With PBEsol + non-self-consistent spin-orbit coupling on rescaled r²SCAN geometries, we obtain for a freestanding 1.78-nm-thick (110)-oriented thin film of molybdenum [Im3̄m] (8 atomic layers, 300 K, current along [1-1-1]) (remark: not checked against measurements) a ballistic conductance per unit width of 31.3 G₀/nm, a ballistic Landauer conductance per cross-sectional area G/A of 1.37 ×10¹⁵ S/m², a ballistic conductance per unit area normalised by its bulk value of 1.07 and a relative conductivity σ/σ_bulk (constant-τ approximation, same τ for both) of 0.896.